First-principles data

Cr3 K1 O8 (C2/m) / r²SCAN+rVV10 / calculated density 3.14 g/cm^3 / energy relative to the most stable decomposition products -16 meV/atom / cohesion energy 5.00 eV atom⁻¹